Calculated properties

compound & space group & method & result \\
\hline
AuFeSc4 & C2/c & DFT (r2SCAN) & size of the spin moment per scandium atom with spin-orbit interaction included 0.32 Bohr magnetons; size of the spin moment per iron atom with spin-orbit interaction included 1.75 Bohr magnetons \\
AgTeTl & Pnma & r2SCAN+rVV10 & elastic shear modulus 11.8 GPa; modulus of elasticity in tension 32.6 GPa; Poisson's coefficient ν 0.38; mass density 8.79 g/cm³; incompressibility K 43.9 GPa; universal anisotropy index (5G_V/G_R + K_V/K_R − 6) 1.2 \\